Simulation summary

Within DFT (r2SCAN), hexagonal lanthanum fluorosulfide (P63/mmc, hexagonal) is found to have a heat of formation of -3.35 eV/atom. Mg12Be12Al3Si22P47 (P1) was studied in LAK, where its mean atomic volume equals 19.2 Å³ per atom. cubic UHf3C4 (I-43m, cubic) was studied in DFT (r2SCAN), where its mass density equals 12.91 g/cm^3, its energy above the convex hull of competing phases equals 10 meV atom⁻¹, its cohesive energy equals 7.75 eV/atom and its Fermi-level density of states equals 0.28 per eV per atom. Within DFT (r2SCAN), Sc6Pd6CuAl16 (Fm-3m) is found to have a mean atomic volume of 16.6 Å³ per atom. Within DFT (r2SCAN), orthorhombic barium indate (Pbam, orthorhombic) is found to have a bulk modulus B0 of 99 GPa. rhombohedral InGa3(BO3)4 (R-3, rhombohedral) was studied in r2SCAN+rVV10, where its mass density equals 5.18 g/cm^3, its energy above the convex hull of competing phases equals 3 meV atom⁻¹ and its cohesive energy equals 5.94 eV/atom. tetragonal Ba4Pm2Cu5TaO14 (P4/mbm, tetragonal) was studied in DFT (r2SCAN), where its mass density equals 7.08 g/cm^3, its energy above the convex hull of competing phases equals -4 meV atom⁻¹ and its Fermi-level density of states equals 0.09 per eV per atom. Ca3Re5O20 (I-4) was studied in DFT (r2SCAN), where its heat of formation equals -2.17 eV/atom. Within r2SCAN+rVV10, tetragonal NaTa4Ni20Cu4Te4 (P4/mmm, tetragonal) is found to have a calculated band-gap energy of 0.00 eV. Within DFT (r2SCAN), monoclinic KY4Th3As6Te2 (P2/m, monoclinic) is found to have a surface energy of the most stable facet and termination of 0.48 J m⁻². the (2-1-12) trigonal Ag7Au2 surface (P-31m, trigonal) was studied in DFT (r2SCAN), where its surface energy γ equals 1.02 J m⁻². the (10-1) monoclinic YMg5 surface (P21/m, monoclinic) was studied in DFT (r2SCAN), where its electron work function equals 3.55 eV. tetragonal Ni2CuSi (P4/mmm, tetragonal) was studied in DFT (r2SCAN), where its heat of formation equals -0.29 eV/atom. TlYSe2 (P63/mmc) was studied in HSE06+D3, where its calculated minimum direct band gap equals 2.85 eV, its calculated band gap with SOC equals 1.44 eV, its mass density equals 6.81 g/cm^3 and its energy above the convex hull of competing phases equals -41 meV atom⁻¹. When TlYSe2 (monoclinic) is measured, the density is 6.34 g/cm³ (X-ray). KOsF6 (R-3) was studied in r2SCAN+rVV10, where its heat of formation equals -2.43 eV/atom. rhombohedral BaMg2Cu9 (R-3m, rhombohedral) was studied in DFT (r2SCAN), where its net magnetization equals 0.00 Bohr magnetons per atom.